compound	space group	case	method	result
9R-BaMnO3	R-3m	(10-11) surface	the study of adsorption in HSE06+D4 (starting from r2SCAN's structures)	adsorption energy of H2O by HSE06+D4 -1.00 eV
Ruddlesden-Popper Fe<sub>2</sub>O<sub>6</sub>Sr<sub>3</sub>(001) slab	I4/mmm	-	the study of adsorption in HSE06+D4 (starting from r2SCAN's structures)	adsorption energy of H2O by HSE06+D4 -0.83 eV; adsorption energy of NH3 by HSE06+D4 -0.66 eV; adsorption energy of H2O less that of NH3 by HSE06+D4 -0.17 eV
ilmenite-type CuO<sub>3</sub>V(0001) slab	R-3	slab: large	the study of adsorption in HSE06+D4 (starting from r2SCAN's structures)	adsorption energy of H2O by HSE06+D4 -0.68 eV; adsorption energy of NH3 by HSE06+D4 -1.10 eV; adsorption energy of H2O less that of NH3 by HSE06+D4 0.42 eV